DFT-HSE06 gives a (010) slab of Co2La3Ge4 in C2/m (8.3 Å film) a workfunction of 3.41 eV.
r2SCAN+D3(BJ) predicts that ordered ScIn2Te1.5S2.5 in Pm has a DOS within ~0.4 eV of EF of 0.311 states/eV per atom and a mixing energy relative to ScIn2Te4 and ScIn2S4 in the R-3m structure of -1.467 meV per atom.
DFT-r2SCAN predicts that Ga2Al2CoRuSc3 in Pm has a mean atomic volume of 16.5 A^3/atom.
DFT-HSE06 predicts that Cl incorporated on the Br sublattice (Cl_Br) in Rb2TeBr4I2 in I4/m (1 in 20) (remark: doubtful) has a c of 11.59 Å.
PET-OMat-S (machine-learned potential) gives Ce incorporated on the La sublattice (Ce_La) (next to 12 Al and 4 Ga) in ordered LaGa0.5Al3.5 in P4mm (1 in 8) an energy of substitution of 0.39 eV.
DFT (LDA) predicts that a (11-20) slab of NiMg2Si in P6_3/mmc (8.2 Å film) has a DOS within ~0.2 eV of EF of 0.265 states/eV per atom.
PET-OMat-S (machine-learned potential) predicts that the neutral Re self-interstitial (Re_i) in ordered ReSe0.5Te1.5 in P-1 (36-atom cell, from the pure elements) (remark: doubtful: it includes the strain energy of another functional's geometry) has a defect formation energy of 4.35 eV.
DFT-r2SCAN gives Pd3Pt2Fe4 in C2/m a mean atomic volume of 14.0 A^3/atom.
G0W0+BSE gives HfP2O6Cl2 in P-3m1 a binding energy of the lowest Q = 0 exciton of 1.136 eV and a n_BSE(589 nm) of 1.701.
DFT-PBEsol predicts that P incorporated on the Se sublattice (P_Se) (site 2 of 6) in a sheet of Bi2ScSbSe6 (1 in 24) (remark: doubtful) has a workfunction of 5.80 eV.
DFT-HSE06 gives a 2D sheet of Pt3VS2Se6 an ionization potential (IP) of 5.94 eV.
DFT-r2SCAN predicts that Ni incorporated on the Cr sublattice (Ni_Cr) in CrRb2H5 in P4/mmm (1 in 4) (remark: not the ground state) has an energy of substitution of -0.03 eV.
DFT-PBEsol gives Sb incorporated on the Si sublattice (Sb_Si) (site 5 of 5) in ordered Sn1.5Si2.5GeC3 in P1 (1 in 10) (remark: doubtful: the cells may differ in a second way, such as a distortion that only some of them made, so their differences needn't come from the stated change) a DOS within ~0.4 eV of EF of 0.152 states/eV per atom.
DFT-PBEsol gives a (0001) slab of Co2Fe2Ge in R-3m (12.4 Å film) a workfunction of 4.22 eV.
PET-OMat-S (machine-learned potential) predicts that a (101) slab of Ru5Nb2Ti3 in P4/mmm (9.0 Å film) has a surface formation energy of 2.62 J m-2.
DFT-HSE06 predicts that the (110) surface of HfZr5In4 in P4/mmm (6.6 Å film) has a calculated E_gap of 0.00 eV.
BEEF-vdW gives a neutral Ta vacancy (V_Ta) in TaTi2ZrGe2 in P4mm (24-atom cell) a DOS within ~0.4 eV of EF of 0.822 states/eV per atom.
DFT (LDA) predicts that NbMnFeAl in F-43m has a calculated E_gap of 0.00 eV.
DFT-PBEsol predicts that ordered Ga0.8Al0.2P0.2Sb0.8 in R3m has a C33 of 112.9 GPa, a C44 of 28.90 GPa, a Voigt-Reuss-Hill Poisson ratio ν_VRH of 0.263, a Vickers hardness (empirical model) of 4.756 GPa, a longitudinal wave velocity of the polycrystalline aggregate of 4.388 km/s and a polycrystalline shear wave velocity of 2.490 km/s.
r2SCAN+rVV10 predicts that the (010) surface of CrPd2Au6 in C2/m (7.9 Å film) (remark: not the ground state) has a DOS within ~0.2 eV of EF of 0.397 states/eV per atom, a spin polarization around the Fermi energy of 30.30 % and a largest local magnetic moment (spin contribution) of 4.091 μB.
DFT-HSE06 gives a (110) slab of half-Heusler RuVSb in F-43m (10.6 Å film) (remark: doubtful: it includes the strain energy of another functional's geometry) a surface formation energy of 1.90 J m-2.
DFT-r2SCAN predicts that NiZnMg2O4 in Cmmm (remark: not the ground state; doubtful) has a mh* (harmonic average over directions) of 0.853 m_e.
DFT (LDA) predicts that VSeSH in Pm (remark: doubtful: it includes the strain energy of another functional's geometry) has an E_f of -0.75 eV/atom.
MACE-MPA-0 (machine-learned potential) predicts that a (001) slab of V2TaN in C2/m (11.3 Å film) has a surface formation energy of 2.76 J m-2.
DFT-r2SCAN gives a (11-20) slab of Sn2ZnNi4Y in R-3m (6.3 Å film) a nearest-neighbor distance averaged over all atoms of 2.495 Å, a film thickness measured between the outermost atomic centers of 4.521 Å and a separation of the closest pair of atoms of 2.373 Å.
MS-B86bl predicts that a neutral Fe-on-Nb antisite in FeNbF6 in Fm-3m (32-atom cell) has a DOS within ~0.4 eV of EF of 0.453 states/eV per atom, a spin polarization around the Fermi energy of -99.53 %, a net spin magnetic moment per cell of 19 μB and a largest local magnetic moment (spin contribution) of 4.122 μB.
DFT (LDA) gives a neutral Zn-on-Mg antisite (Zn_Mg) in InZn2LaMg in I-4m2 (25-atom cell) a DOS within ~0.4 eV of EF of 0.537 states/eV per atom.
rVV10 gives N incorporated on the Se sublattice (N_Se) in 1T-VSe2 (1 in 18) an energy of substitution of 0.28 eV.
B1WC gives Zn incorporated on the In sublattice (Zn_In) (next to 2 S and 2 Se) in In5AgS4Se4 in P-42m (1 in 10) (remark: doubtful: the moment doesn't fit the electron count, so bands are partly filled on this k-mesh) a calculated largest energy gap near the Fermi level of 0.464 eV, a calculated energy gap between occupied and unoccupied states of 0.000 eV, a net spin magnetic moment per cell of 0.501 μB and a largest local magnetic moment (spin contribution) of 0.120 μB.
DFT-r2SCAN gives Ru3V5 in Cmmm a mean atomic volume of 13.3 A^3/atom.
rMS-RPBEl predicts that TiInAg3Se4 in P-43m has a mean atomic volume of 28.9 A^3/atom.
PBEsol+DMFT predicts that a neutral O vacancy (site 3 of 3) in Rb2LiVO4 in Cmc21 (32-atom cell) has a maximum dynamically screened moment of a d shell in the paramagnetic state of 0.772 μB and a largest equal-time local magnetic moment of any d shell of 1.500 μB.